Relaxed structures from a DFT study of an In vacancy near the interface of Al2O3 on In-terminated InP(001)

They can include metastable forms and reference structures, such as a clean host or a free molecule. Learned potentials proposed many of the starting structures, and made any amorphous part.

A periodic cell (Al116H4In111O196P96, charge +2, net moment 1 μB), relaxed in HSE06:
523
Lattice="11.8136 11.8136 0 -11.8136 11.8136 0 0.3338 0.4991 31.6408" pbc="T T T"
In -5.387 5.708 0.022
O -3.946 10.821 0.113
O 7.889 10.829 0.106
In -11.307 11.947 0.08
In 0.51 11.932 0.072
In -2.844 14.882 0.149
In -2.837 3.068 0.164
In 2.744 3.33 0.241
In -0.314 6.301 0.175
In 2.741 15.137 0.229
In -0.334 18.136 0.169
In -5.745 11.838 0.447
In 6.079 11.834 0.441
In -2.899 9.216 0.899
In 8.924 9.228 0.913
In -8.889 9.092 0.987
In 2.937 9.08 0.965
P 4.524 4.747 1.567
P 4.518 16.551 1.568
P -1.521 4.647 1.707
P -4.395 13.583 1.706
P 7.42 13.579 1.71
P -1.524 16.463 1.693
P 1.548 1.711 1.823
P 1.37 7.413 1.845
P -4.496 7.473 1.779
P 7.322 7.476 1.769
P 1.547 13.517 1.813
P 1.359 19.228 1.848
P -1.177 10.76 1.857
P 10.644 10.767 1.874
P -7.269 10.623 2.048
P 4.549 10.617 2.033
In -5.906 15.078 3.148
In 5.905 15.076 3.149
In 0.012 3.192 3.189
In 3.069 6.073 3.22
In -2.84 12.112 3.2
In 8.974 12.116 3.212
In 0.014 15.005 3.174
In 3.068 17.885 3.217
In -2.96 6.087 3.26
In 0.05 9.105 3.309
In -2.959 17.9 3.254
In 0.053 20.919 3.325
In -5.836 8.979 3.368
In 5.982 8.98 3.36
In -8.835 12.137 3.388
In 2.981 12.136 3.372
P -4.425 4.632 4.743
P 1.553 4.617 4.686
P -1.444 7.578 4.714
P -4.306 10.56 4.68
P 7.506 10.561 4.684
P -7.266 13.583 4.746
P -1.433 13.58 4.741
P 4.543 13.58 4.739
P -4.417 16.445 4.742
P 1.553 16.427 4.678
P -1.444 19.388 4.721
P -1.436 1.768 4.757
P -7.384 7.573 4.789
P 4.435 7.576 4.785
P -10.253 10.552 4.805
P 1.559 10.555 4.784
In 0.038 0.244 6.198
In -2.923 3.199 6.228
In 3.014 3.183 6.209
In -5.858 6.118 6.229
In 0.082 6.12 6.155
In 5.959 6.118 6.222
In -2.879 9.083 6.194
In 8.936 9.085 6.196
In -5.801 12.028 6.164
In 6.007 12.035 6.161
In 0.041 12.058 6.182
In -2.912 15.006 6.221
In 3.014 14.996 6.205
In 0.092 17.93 6.157
In -8.798 9.084 6.278
In 3.011 9.094 6.257
P 1.542 1.7 7.683
P 4.488 4.645 7.699
P -1.406 4.673 7.668
P -4.366 7.616 7.678
P 1.521 7.599 7.685
P 7.448 7.617 7.676
P -7.28 10.574 7.687
P -1.411 10.562 7.673
P 4.521 10.581 7.675
P 10.395 10.562 7.688
P -4.352 13.492 7.694
P 1.54 13.512 7.673
P 7.44 13.504 7.7
P -1.386 16.471 7.666
P 4.481 16.456 7.703
P 1.528 19.393 7.708
In 0.058 3.184 9.136
In 3.009 6.128 9.137
In -2.868 6.154 9.142
In 0.045 9.081 9.146
In 5.973 9.092 9.143
In -8.784 12.037 9.142
In 3.019 12.039 9.137
In -5.835 14.976 9.141
In -2.853 17.961 9.115
In -5.827 9.085 9.167
In -2.868 12.025 9.166
In 8.925 12.037 9.164
In 0.071 14.985 9.151
In 5.967 14.99 9.164
In 3.016 17.919 9.175
In 0.052 20.894 9.152
P -1.403 1.707 10.633
P -4.345 4.669 10.614
P 1.522 4.677 10.623
P -7.3 7.578 10.631
P 4.504 7.587 10.611
P -10.282 10.565 10.619
P 1.52 10.574 10.612
P 7.435 10.56 10.645
P -7.311 13.515 10.631
P -1.374 13.493 10.65
P 4.472 13.521 10.642
P -4.31 16.46 10.581
P -1.395 7.602 10.659
P -4.333 10.543 10.653
P 1.541 16.444 10.665
P -1.399 19.403 10.655
In 6.023 6.105 12.031
In 2.953 9.028 12.016
In 2.988 20.853 12.041
In -2.861 3.214 12.085
In 3.001 3.198 12.05
In -5.796 6.132 12.117
In 0.08 6.126 12.148
In -2.869 9.063 12.138
In 8.928 9.082 12.082
In 11.88 12.041 12.107
In -5.802 12.053 12.082
In 5.982 12.084 12.091
In -2.844 15.005 12.075
In 2.994 14.957 12.147
In 0.093 17.935 12.137
In 0.078 12.019 12.159
P -7.323 10.516 13.453
P 4.411 10.531 13.463
P -7.251 16.442 13.499
P 1.525 1.771 13.566
P -1.408 4.661 13.637
P -4.307 7.568 13.64
P 1.541 7.642 13.627
P -1.403 10.533 13.64
P 10.366 10.565 13.573
P -4.301 13.543 13.558
P 7.47 13.574 13.559
P -1.372 16.434 13.62
P 4.52 16.445 13.565
P -4.329 19.35 13.596
P 1.537 19.445 13.622
P 1.542 13.486 13.694
In 6.142 9.31 14.758
In 3.279 6.288 14.935
In -8.778 12.016 14.859
In -5.806 9.153 14.957
In 8.939 12.106 15.027
In -5.882 14.923 14.997
In 3.066 17.935 15.003
In 0.006 3.158 15.12
In 3.019 11.906 15.076
In -2.886 12.047 15.066
In 5.966 14.985 15.067
In -2.741 17.972 15.108
In -0.068 20.842 15.077
In -2.81 6.129 15.196
In -0.051 8.977 15.161
In 0.025 14.961 15.176
P 1.907 4.563 16.32
P 1.386 22.575 16.342
P -7.076 13.152 16.397
P -4.5 10.711 16.484
P 7.282 10.756 16.453
P 4.709 13.216 16.451
P -4.26 16.316 16.502
P 1.697 16.407 16.531
P 4.597 19.417 16.453
P 1.447 10.533 16.645
P 7.447 16.394 16.626
P -1.382 13.401 16.671
P 10.4 13.469 16.65
P -1.264 19.276 16.719
P -1.254 7.421 16.782
In 8.864 9.118 17.449
In 2.95 20.981 17.426
In -2.968 9.055 17.575
In -8.666 14.543 17.616
In 3.065 14.589 17.661
P 2.77 9.16 17.845
In -5.498 6.417 17.941
In -4.907 17.992 18.146
In 0.323 0.443 18.166
In -2.946 14.708 18.166
In 8.829 14.808 18.16
In 0.279 12.197 18.263
In 1.513 5.819 18.363
O 1.584 8.076 18.386
O 1.514 19.753 18.353
O 7.265 8.101 18.513
In -5.736 12.071 18.466
In 6.063 12.166 18.467
O -4.527 8.07 18.621
In 1.234 17.761 18.59
O 1.488 2.079 18.741
O 1.487 13.79 18.828
O 2.964 10.077 19.106
O 7.768 13.209 19.144
O -7.423 15.171 19.142
O -4.072 13.194 19.165
O 4.349 15.135 19.18
H -2.239 4.012 19.33
O -9.187 10.167 19.29
O 8.67 10.184 19.298
H -2.386 15.869 19.315
O -3.304 10.236 19.378
O 3.271 6.026 19.653
O -7.51 12.512 19.737
O 3.168 17.762 19.733
O -6.247 10.24 19.781
O 5.736 10.3 19.828
O 4.314 12.493 19.753
Al 1.295 20.777 19.758
O 0.717 4.648 19.905
Al 0.798 8.434 19.937
Al -4.756 9.268 19.913
Al 7.19 9.282 19.878
O 5.896 17.686 19.942
Al 4.546 4.838 20.001
O -0.717 9.249 19.977
O 0.672 16.345 20.006
Al 4.479 16.627 20.032
O -5.798 17.654 19.968
O -0.393 21.157 20
O 11.516 11.809 20.08
Al 1.095 2.925 20.23
O -0.341 11.693 20.165
Al 10.107 10.643 20.311
Al 4.069 10.836 20.309
Al -7.898 10.864 20.308
Al 1.093 14.661 20.305
Al -1.872 10.686 20.359
Al -7.463 14.056 20.746
O 0.054 18.8 20.742
O -0.024 7.084 20.784
Al 4.354 14.033 20.77
O -0.433 2.505 20.993
O 2.221 8.372 21.007
Al -3.924 13.241 20.979
Al 7.932 13.239 20.958
O -0.469 14.235 21.006
O -5.612 14.039 21.123
O 6.218 14.01 21.115
O 2.305 20.19 21.106
O 2.559 2.944 21.212
Al 3.046 6.859 21.202
O 7.176 8.204 21.329
O -2.368 12.278 21.346
O 9.501 12.269 21.321
O 2.563 14.689 21.286
Al 2.975 18.619 21.252
Al 0.393 5.524 21.401
O -4.771 8.233 21.402
Al -5.707 6.697 21.537
Al 0.38 17.292 21.463
Al -0.834 20.154 21.519
Al 6.188 6.727 21.558
Al -1.067 8.415 21.625
O 4.683 15.822 21.602
O -7.137 15.869 21.579
O -2.26 21.357 21.591
O -2.418 9.644 21.714
O -3.335 14.874 21.718
O 8.492 14.881 21.698
Al -0.517 12.587 21.839
Al 11.332 12.629 21.788
O 3.148 10.647 21.905
O -8.668 10.685 21.984
Al -1.601 3.277 22.125
O 2.072 5.661 22.108
O 4.523 6.926 22.089
O -4.598 11.963 22.141
O 7.278 11.969 22.136
Al -1.607 15.044 22.147
Al 6.663 15.477 22.136
Al -5.135 15.484 22.154
O 2.051 17.424 22.213
O 4.462 18.669 22.157
O 4.262 12.943 22.343
O -7.591 13.016 22.339
O -0.976 4.939 22.353
O -0.976 16.68 22.417
O -10.617 12.75 22.538
O 6.855 17.25 22.541
Al 3.013 4.079 22.591
O 0.26 9.123 22.624
Al 2.093 9.293 22.56
O 1.183 12.678 22.555
Al 3.01 15.852 22.642
O -4.94 17.25 22.554
O -1.969 19.199 22.622
Al 2.141 21.101 22.639
O -2.108 7.407 22.651
Al -3.524 8.601 22.74
Al -3.35 20.385 22.665
O 0.329 20.908 22.683
Al -5.933 12.882 22.845
Al 5.928 12.867 22.834
Al -2.949 11.489 23.024
Al 8.926 11.529 23.005
Al 2.817 12.122 22.973
Al -9.01 12.16 22.996
O -1.055 11.459 23.234
O 10.818 11.482 23.2
O -0.889 2.332 23.441
O -0.894 14.074 23.444
O -5.387 14.484 23.589
O 6.454 14.475 23.574
O 1.545 3.75 23.742
Al -1.671 6.036 23.656
O 2.809 8.084 23.694
Al -1.64 17.839 23.666
O 8.512 9.985 23.837
O 1.543 15.501 23.791
O 2.837 19.908 23.786
O 4.088 4.751 23.88
O -3.407 9.994 23.924
O 4.09 16.528 23.907
Al 0.97 2.058 23.953
Al 3.752 6.556 24.027
O 7.569 7.713 23.986
Al -0.086 10.251 23.991
Al 0.98 13.813 23.97
Al 3.736 18.343 24.025
Al -0.071 22.058 23.985
O -4.314 7.703 24.072
O 8.78 12.935 24.149
O 1.753 10.32 24.177
O -3.072 12.92 24.154
O 1.765 22.159 24.243
Al -4.695 6.009 24.263
Al -4.663 17.85 24.264
O -2.973 5.194 24.442
O 2.741 13.017 24.531
O -9.084 13.06 24.541
O -2.961 17.019 24.459
O -0.178 6.37 24.568
O -5.747 12.242 24.599
O 6.115 12.238 24.591
O -0.157 18.157 24.597
O 5.277 6.886 24.826
Al -4.563 13.54 24.819
Al 7.28 13.547 24.807
Al 1.105 5.12 24.865
Al 1.108 16.894 24.885
O 5.243 18.638 24.884
Al -1.605 13.437 25.11
Al 10.222 13.477 25.113
Al 2.349 8.944 25.189
Al -3.724 8.951 25.345
Al 8.135 8.968 25.274
Al 2.351 20.782 25.254
O 0.194 1.444 25.41
O 2.536 5.987 25.363
O -0.871 9.569 25.402
O 0.184 13.204 25.414
Al -6.828 16.301 25.379
Al 4.971 16.337 25.419
O -5.106 16.573 25.409
O 6.707 16.558 25.427
O 2.541 17.749 25.396
O -0.857 21.387 25.405
O -5.524 9.564 25.631
O 6.33 9.578 25.576
O -2.415 19.407 25.739
O -2.426 7.59 25.76
Al -3.368 4.139 25.913
Al -0.514 7.776 25.875
Al -3.367 15.945 25.906
Al -0.499 19.582 25.874
O -1.659 3.348 25.977
Al 5.375 8.184 26.049
O -1.669 15.128 25.972
Al -6.463 8.15 26.083
Al -5.799 11.242 26.079
Al 6.048 11.248 26.072
Al -8.187 13.191 26.073
Al 3.636 13.189 26.067
O -7.251 14.741 26.132
O 4.553 14.753 26.148
O -4.057 14.317 26.249
O 7.78 14.314 26.244
O 1.196 8.319 26.333
O 3.679 8.748 26.296
O 0.993 4.295 26.437
O 1.193 20.125 26.377
O 3.674 20.552 26.367
O -2.154 12.276 26.495
O 9.685 12.296 26.493
O 0.976 16.084 26.466
O 4.53 11.81 26.742
O -7.309 11.807 26.758
O -3.27 9.718 26.926
O 8.557 9.736 26.876
Al -1.601 10.523 26.898
Al 10.23 10.532 26.882
Al 0.695 0.987 26.999
O 4.446 5.306 26.967
Al 0.694 12.785 27.008
O 4.442 17.119 27.024
Al 2.573 5.09 27.14
Al -0.444 3.606 27.245
O -0.759 6.545 27.196
O 6.539 7.448 27.215
O 0.189 11.172 27.241
Al 2.561 16.885 27.161
O -0.767 18.356 27.198
Al -2.531 18.467 27.229
O 0.206 22.998 27.237
Al -2.526 6.65 27.25
O -5.288 7.442 27.258
O 2.338 13.233 27.306
O -9.478 13.253 27.313
Al -0.468 15.402 27.254
O -3.215 5.058 27.448
O -4.938 12.097 27.416
O 6.897 12.098 27.417
O -3.212 16.87 27.438
Al -3.445 13.108 27.606
Al 8.386 13.113 27.604
Al 2.559 8.098 27.704
Al 2.55 19.894 27.752
Al 4.76 15.445 27.912
Al -7.052 15.452 27.89
O -0.321 2.011 28.043
O -0.331 13.805 28.047
O 1.891 6.442 28.083
O 1.88 18.235 28.113
Al 5.525 6.323 28.229
Al 7.639 8.878 28.237
Al -4.18 8.853 28.288
Al 5.514 18.129 28.278
O 3.026 3.799 28.354
O -1.031 9.417 28.417
O 3.018 15.589 28.372
O -1.034 21.254 28.415
O 4.133 7.555 28.466
Al 5.354 12.167 28.545
O 4.12 19.354 28.531
Al 0.245 6.148 28.557
O 6.059 9.676 28.592
Al -6.471 12.179 28.555
O -6.978 13.893 28.637
O 4.841 13.879 28.643
O -5.699 16.441 28.612
O 6.115 16.431 28.646
Al 0.225 17.946 28.562
O -3.004 19.304 28.647
O -2.997 7.471 28.679
O -5.738 9.67 28.661
O -0.154 4.444 28.816
O 1.969 9.526 28.816
Al 0.373 10.366 28.771
O -3.296 14.501 28.754
O 8.526 14.504 28.757
O -0.184 16.242 28.827
O 1.963 21.343 28.847
Al 0.376 22.194 28.772
Al -8.794 13.737 28.945
Al 3.02 13.72 28.942
Al -3.974 16.075 28.909
Al 7.843 16.074 28.923
O -2.641 12.136 29.047
O 9.19 12.146 29.046
O -8.164 11.949 29.342
O 3.656 11.934 29.327
Al -1.185 13.035 29.431
Al 10.639 13.055 29.427
Al 5.141 8.546 29.53
Al -6.678 8.54 29.576
Al -1.817 8.398 29.687
O 8.448 9.557 29.74
Al -1.83 20.226 29.668
O -0.349 7.117 29.817
O -3.345 9.546 29.775
O -0.375 18.926 29.812
O -5.747 7.072 29.948
O 6.06 7.075 29.912
Al 2.993 10.489 29.945
O -0.052 11.706 29.901
O -0.04 23.541 29.9
Al -8.823 10.501 29.965
Al -3.806 11.206 29.998
Al 8.026 11.219 29.993
O -5.399 12.036 30.033
O 6.42 12.02 30.03
O 1.702 2.16 30.145
O 1.693 13.947 30.138
Al 0.545 3.507 30.184
Al 0.539 15.302 30.181
O -3.73 4.829 30.634
O -3.74 16.645 30.619
O -0.935 2.512 30.724
O 4.135 9.348 30.678
O -7.686 9.362 30.707
O -0.943 14.307 30.726
H -7.573 14.881 30.835
H 4.242 14.865 30.837
O 1.264 4.747 31.207
O 1.261 16.541 31.2
O -1.452 8.433 31.437
O -9.721 10.837 31.429
O 2.093 10.818 31.409
O -1.461 20.274 31.418
In -5.06 18.034 31.637
